Calculated properties

Compound, Case, Functional, Remark, Result
"native oxide of Co metal (wurtzite CoO(0001) model, 5.7 bridging OH groups per nm²)", "reaction O-H* + Ru(PhEt)(Et-chd) → O-Ru(PhEt)(Et-chd·H)* (Ru(PhEt)(Et-chd) = (1-ethyl-1,4-cyclohexadiene)(ethylbenzene)ruthenium), A = 1.40 nm² per cell", r²SCAN+rVV10, crowded by its periodic images, net Bader charge of the reacting O atom at the TS -1.19 e; net Bader charge of the reacting H atom at the TS 0.08 e; net Bader charge of the reacting Ru atom at the TS 0.77 e; net Bader charge of the reacting C atom at the TS -0.09 e
bare Mo(110), "reaction MoO2Cl2 → MoO2Cl* + Cl* at a full inhibitor layer of benzenethiol (bound by PhSH → C6H5S* + ½ H2; 2.0 per nm²), 1.54 nm² cell, gas at 10 Pa", transition-state theory on r²SCAN+rVV10, "not checked against measurements; the inhibitors move aside, over an unknown barrier; with estimated vibrations", "log10 of the net rate per site in s⁻¹ at 250 °C, for this reaction in the absence of competing ones 4.2; log10 of the net rate per site in s⁻¹ at 400 °C, for this reaction in the absence of competing ones 4.2; log10 of the net rate per site in s⁻¹ at 550 °C, for this reaction in the absence of competing ones 4.1"
clean copper (110) surface, "reaction Ru(tmm)(CO)3 → Ru(CO)3* + tmm* (Ru(tmm)(CO)3 = tricarbonyl(trimethylenemethane)ruthenium) at a full inhibitor layer of (dimethylamino)trimethylsilane (bound by SiMe3(NMe2) → SiC5H14N* + ½ H2; 1.9 per nm²), A = 1.08 nm² per cell", r²SCAN+rVV10, "a surface atom is drawn up, over an unknown barrier; the inhibitors move aside, over an unknown barrier", net Bader charge of the reacting Ru atom at the TS 0.49 e
hydroxylated w-ZnO(0001) with 5.6 bridging OH nm⁻², "reaction O-H* + RuCp2 → O-Ru(C5H5)* + CpH (RuCp2 = bis(cyclopentadienyl)ruthenium), A = 1.08 nm² per cell", r²SCAN+rVV10, this method missed its lab check on barriers; the polar slab has an unscreened field, Ea from the adsorbed state 1.81 eV; ΔETS (vs. separated reactants) 1.00 eV